DFT results

Ag2CdSiTe4 [I-42m] | HSE06 | computed minimum direct band gap: 1.07 eV
(C5H9N2)(HF2) [P21/m] | HSE06 | computed minimum direct band gap: 5.27 eV
LiMgAlH6 [R3] | HSE06 | computed minimum direct band gap: 4.29 eV
Mg2ZnAs2 [P3m1] | HSE06 | computed minimum direct band gap: 1.48 eV | computed fundamental gap including spin–orbit effects: 1.08 eV